Simulation summary

Calculations on the gas-phase reaction CoMe(CO)4 → CoMe(CO)3 + CO with a collision-limit estimate on r2SCAN-D4//PBE0-D3(BJ) (remark: not checked against measurements; a ground state's spin is unsure) yield a log10 of an upper bound on the high-pressure rate constant in s⁻¹ (200 °C) of 1.5.

With a collision-limit estimate on r2SCAN-D4//PBE0-D3(BJ), we obtain for the gas-phase reaction [ZnMeCl]2 → 2 ZnMeCl (remark: not checked against measurements) a log10 of an upper bound on the high-pressure rate constant in s⁻¹ (200 °C) of 8.9, a log10 of an upper bound on the high-pressure rate constant in s⁻¹ (300 °C) of 10.3 and a log10 of an upper bound on the high-pressure rate constant in s⁻¹ (400 °C) of 11.3.

With a collision-limit estimate on ωB97M(2)//PBE0-D3(BJ), we obtain for the gas-phase reaction Fe(PF3)5 → Fe(PF3)4 + PF3 (remark: not checked against measurements; far from the other functionals) a log10 of an upper bound on the high-pressure rate constant in s⁻¹ (400 °C) of -2.2.

Calculations on the gas-phase reaction AuMe3(PF3) → AuMe3 + PF3 with a collision-limit estimate on ωB97M-V//PBE0-D3(BJ) (remark: not checked against measurements) yield a log10 of an upper bound on the high-pressure rate constant in s⁻¹ (200 °C) of 7.0, a log10 of an upper bound on the high-pressure rate constant in s⁻¹ (300 °C) of 9.1 and a log10 of an upper bound on the high-pressure rate constant in s⁻¹ (400 °C) of 10.5.

With a collision-limit estimate on ωB97M-V//PBE0-D3(BJ), we obtain for the gas-phase reaction Hf(NiPr2)(OMe)3 → Hf(OMe)3 + NiPr2 (remark: not checked against measurements) a log10 of an upper bound on the high-pressure rate constant in s⁻¹ (200 °C) of -21.0, a log10 of an upper bound on the high-pressure rate constant in s⁻¹ (300 °C) of -13.7 and a log10 of an upper bound on the high-pressure rate constant in s⁻¹ (400 °C) of -8.5.

With a collision-limit estimate on CCSD(T)//PBE0-D3(BJ), we obtain for the gas-phase reaction ScCl2(OMe) → ScCl2 + OMe (remark: not checked against measurements) a log10 of an upper bound on the high-pressure rate constant in s⁻¹ (200 °C) of -37.4, a log10 of an upper bound on the high-pressure rate constant in s⁻¹ (300 °C) of -27.7 and a log10 of an upper bound on the high-pressure rate constant in s⁻¹ (400 °C) of -20.9.

Calculations on the gas-phase reaction HfCpMe3 → HfCpMe2 + Me with a collision-limit estimate on CCSD(T)//PBE0-D3(BJ) (remark: not checked against measurements) yield a log10 of an upper bound on the high-pressure rate constant in s⁻¹ (200 °C) of -17.8, a log10 of an upper bound on the high-pressure rate constant in s⁻¹ (300 °C) of -11.6 and a log10 of an upper bound on the high-pressure rate constant in s⁻¹ (400 °C) of -7.3.

With a collision-limit estimate on CCSD(T)//PBE0-D3(BJ), we obtain for the gas-phase reaction [ZnMe(SH)]2 → 2 ZnMe(SH) (remark: not checked against measurements) a log10 of an upper bound on the high-pressure rate constant in s⁻¹ (200 °C) of 10.5, a log10 of an upper bound on the high-pressure rate constant in s⁻¹ (300 °C) of 12.0 and a log10 of an upper bound on the high-pressure rate constant in s⁻¹ (400 °C) of 13.0.

Calculations on the gas-phase reaction W(CO)5(PF3) → W(CO)5 + PF3 with a collision-limit estimate on ωB97M(2)//PBE0-D3(BJ) (remark: not checked against measurements) yield a log10 of an upper bound on the high-pressure rate constant in s⁻¹ (200 °C) of -2.4, a log10 of an upper bound on the high-pressure rate constant in s⁻¹ (300 °C) of 1.3 and a log10 of an upper bound on the high-pressure rate constant in s⁻¹ (400 °C) of 3.9.

With a collision-limit estimate on ωB97M-V//PBE0-D3(BJ), we obtain for the gas-phase reaction [ZnMe(OMe)]2 → 2 ZnMe(OMe) (remark: not checked against measurements) a log10 of an upper bound on the high-pressure rate constant in s⁻¹ (200 °C) of 1.4, a log10 of an upper bound on the high-pressure rate constant in s⁻¹ (300 °C) of 4.4 and a log10 of an upper bound on the high-pressure rate constant in s⁻¹ (400 °C) of 6.6.

With a collision-limit estimate on CCSD(T)//PBE0-D3(BJ), we obtain for the gas-phase reaction GaBr3(py) → GaBr3 + pyridine (py: pyridine) (remark: not checked against measurements) a log10 of an upper bound on the high-pressure rate constant in s⁻¹ (200 °C) of 2.8, a log10 of an upper bound on the high-pressure rate constant in s⁻¹ (300 °C) of 5.5 and a log10 of an upper bound on the high-pressure rate constant in s⁻¹ (400 °C) of 7.4.

Calculations on the gas-phase reaction Mn(C5Me5)2 → Mn(C5Me5) + C5Me5 with a collision-limit estimate on PBE0-D3(BJ) (remark: not checked against measurements; the functionals disagree widely) yield a log10 of an upper bound on the high-pressure rate constant in s⁻¹ (200 °C) of -7.7, a log10 of an upper bound on the high-pressure rate constant in s⁻¹ (300 °C) of -2.6 and a log10 of an upper bound on the high-pressure rate constant in s⁻¹ (400 °C) of 0.9.

With a collision-limit estimate on ωB97M-V//PBE0-D3(BJ), we obtain for the gas-phase reaction NiCl2(NH3) → NiCl2 + NH3 (remark: not checked against measurements) a log10 of an upper bound on the high-pressure rate constant in s⁻¹ (200 °C) of 3.0, a log10 of an upper bound on the high-pressure rate constant in s⁻¹ (300 °C) of 5.2 and a log10 of an upper bound on the high-pressure rate constant in s⁻¹ (400 °C) of 6.8.

Calculations on the gas-phase reaction GaF3(py) → GaF3 + pyridine (py: pyridine) with a collision-limit estimate on ωB97M(2)//PBE0-D3(BJ) (remark: not checked against measurements) yield a log10 of an upper bound on the high-pressure rate constant in s⁻¹ (200 °C) of -0.5 and a log10 of an upper bound on the high-pressure rate constant in s⁻¹ (300 °C) of 2.7.

Calculations on the gas-phase reaction AlMeCl2(PH3) → AlMeCl2 + PH3 with a collision-limit estimate on r2SCAN-D4//PBE0-D3(BJ) (remark: not checked against measurements) yield a log10 of an upper bound on the high-pressure rate constant in s⁻¹ (200 °C) of 10.5, a log10 of an upper bound on the high-pressure rate constant in s⁻¹ (300 °C) of 11.7 and a log10 of an upper bound on the high-pressure rate constant in s⁻¹ (400 °C) of 12.5.